DFT results

Ta7PbW8 (Amm2), middle pair by DFT (r2SCAN) => shortest distance between the two Pb atoms 4.554 Å
Mg7PbGe4 (Cm), far configuration by DFT (r2SCAN) => shortest distance between the two Pb atoms 3.692 Å
Y12Pb2As7Sb7 (R-3), far configuration by DFT (r2SCAN) => shortest distance between the two Pb atoms 7.356 Å
V7PbAl4C4 (Cm), far configuration by DFT (PBEsol) => shortest distance between the two Pb atoms 4.631 Å
Ru5PdGa5Pb (C2), short dopant–dopant distance by DFT (r2SCAN) => shortest distance between the two Pb atoms 3.071 Å